Heusler MnCo₂Si (Fm3̄m), As_Si, 1-in-8 replacement
functional: DFT-r2SCAN
cell length a: 5.602 Å
⟨dNN⟩ (dopant site, 8-fold coordination): 2.440 Å
change in average atomic volume: 0.955 %